DFT results

Crystal; Space group; System; Functional; Remark; Result
As2F12Pd; P-1; -; r2SCAN+rVV10; -; "number of electrons in occupied 2p states per F atom 5.5; F 2p-band center vs. VBM (occupied states) -3.07 eV"
CrMnRu4; Amm2; -; r2SCAN; -; "G 126 GPa; Young's modulus 319 GPa; Poisson ratio (ν) 0.27; volumetric mass density 10.6 g/cm^3; bulk modulus 229 GPa; elastic anisotropy (universal index) 0.11"
C4Hf8N; R-3m; -; r2SCAN; -; "absorptive part of the interband relative permittivity at 0.5 eV 62; absorptive part of the interband relative permittivity at 0.75 eV 49; absorptive part of the interband relative permittivity at 1 eV 29; absorptive part of the interband relative permittivity at 1.25 eV 19; absorptive part of the interband relative permittivity at 1.5 eV 16; absorptive part of the interband relative permittivity at 2 eV 15"
Bi4Mn3O12Sc; C2; -; r2SCAN+U; -; μ_0M 0.55 T
Pd5Pt4; I4/mmm; -; r2SCAN; -; theoretical band gap with SOC 0.00 eV
AsGaSeSi; P3m1; -; r2SCAN+rVV10; -; "shortest Ga–Si distance 2.38 angstrom; shortest Si–As distance 2.40 angstrom; shortest Ga–Se distance 2.44 angstrom"
MgCu4Zn8; I4/m; -; r2SCAN; -; N(E_F) 0.23 per eV per atom
Bi3MgNb2Rh3; Cc; -; r2SCAN; -; ΔE_f -0.40 eV/atom
MgTiPd2Bi2; I-42d; -; r2SCAN; -; "electron effective mass for density of states calculations 0.44 m_e; conduction-band effective DOS at 300 K 7.3e+18 per cm³; energy difference between the first and second conduction bands 0.20 eV; valence-band hole effective mass 0.65 m_e; DOS effective mass m*_DOS (holes) 0.81 m_e; N_v at 300 K 1.8e+19 per cm³"
Ba2AuZn7; P-4m2; -; r2SCAN; -; "Drude plasma energy ħΩ_p 4.36 eV; Fermi velocity v_F (rms) 5.13 ×10⁵ m/s; figure of merit ρ_0λ 14.9 ×10⁻¹⁶ Ω m²; smallest intraband plasma frequency 3.69 eV; ω_p,max 4.66 eV; resistivity–mean free path product along the best axis 12.7 ×10⁻¹⁶ Ω m²"
PtRu3Ti4; Pmmm; ruthenium-99 Mössbauer spectra; r2SCAN; -; mean IS (vs. metallic Ru) -0.01 mm/s
Cs2O7P2Rb2; C2/m; -; r2SCAN; -; "average Bader volume per Cs atom 33.2 Å³; average Bader volume per Rb atom 25.4 Å³; average Bader volume per P atom 3.0 Å³; average Bader volume per O atom 17.6 Å³"
Pd3Cu; P63/mmc; -; r2SCAN; -; bulk modulus 174 GPa
Cs2Hg2SnCl4; I4/mmm; -; r2SCAN+rVV10; -; N(E_F) 0.054 per eV per atom
C12H10CoN6O6; P21/c; -; r2SCAN+rVV10; -; site-projected magnetic moment of Co 2.58 Bohr magnetons
H4Na3Pd; Pmn21; -; r2SCAN; -; "optical absorption per unit volume of a small spherical particle in water between 400 and 700 nm 22 μm²/μm³; optical absorption per unit volume of a small spherical particle in water between 700 and 1350 nm 10 μm²/μm³"
GeS3Se4Y8; R-3m; -; r2SCAN; -; "reflectance at a wavelength of 450 nm 21 %; reflectance at a wavelength of 550 nm 24 %; reflectance at a wavelength of 633 nm 40 %; reflectance at a wavelength of 650 nm 47 %"
Br6LiPuRb2; P21/c; -; r2SCAN+U; -; "theoretical E_g (direct) 2.01 eV; theoretical band gap with SOC 1.87 eV"
CsCl-type BeRh; -; -; r2SCAN; -; "absorptive part of the interband relative permittivity at 0.5 eV 19; absorptive part of the interband relative permittivity at 0.75 eV 21; absorptive part of the interband relative permittivity at 1 eV 12; absorptive part of the interband relative permittivity at 1.25 eV 7.4; absorptive part of the interband relative permittivity at 1.5 eV 5.3; absorptive part of the interband relative permittivity at 2 eV 5.4"
Sn5Y2; Pmmn; -; r2SCAN; metallic, and in good metals electrons carry most of the heat; "Wiedemann–Franz estimate of κ_e at T = 300 K 29 W/m-K; Pugh's ductility index (B/G) 1.61; longitudinal wave speed c_L 4.07 km/s; transverse sound velocity 2.37 km/s; average acoustic velocity 2.63 km/s; Debye temperature (Θ_D) 262 K; minimum lattice contribution to the thermal conductivity 0.55 W/m-K"
GaPSc4Se2; P2/m; -; r2SCAN; -; ΔE_f -1.51 eV/atom
Rb2Sc2Te6Zr; C2/m; -; r2SCAN+SOC; -; "spin splitting ΔE_VB 0.00 meV; valence-band spin-splitting coefficient α 0.00 eV Å; energy separation of the spin-split conduction bands 0.00 meV; linear spin-splitting coefficient of the conduction band 0.00 eV Å"
AuRu4Zr5; P4/mmm; -; r2SCAN; -; "real relative permittivity (n² − k²) at 633 nm 1.9; imaginary part of the dielectric function at 633 nm 20"
Cs2TiIBr5; I4mm; -; r2SCAN+rVV10; -; "hole effective mass m_h* in the (001) plane 1.6 m_e; effective hole mass along the crystallographic c axis 0.75 m_e"